First-principles data

Calculations on the reaction O-[C3H9Si]* + SiH2(NEt2)2 → O-SiH2(NEt2)* + [C3H9Si]NEt2 (SiH2(NEt2)2 = bis(diethylamino)silane) at a full inhibitor layer of (dimethylamino)trimethylsilane (bound by SiMe3(NMe2) + H* → SiC3H9* + C2H7N; 0.7 per nm²) on methylated amorphous SiO2 (a model of SiOCH), with 2.8 Si-CH3 and 1.4 OH per nm² (1.45 nm² cell, gas at 10 Pa) with transition-state theory on optB88-vdW//r²SCAN+rVV10 (remark: not checked against measurements; an unconfirmed saddle; one patch of a glass that a learned potential made; the slab may have a lower form; with estimated vibrations) yield a log10 of the net rate per site in s⁻¹ at 150 °C, for this reaction in the absence of competing ones of -14.8, a log10 of the net rate per site in s⁻¹ at 250 °C, for this reaction in the absence of competing ones of -12.6 and a log10 of the net rate per site in s⁻¹ at 350 °C, for this reaction in the absence of competing ones of -11.2.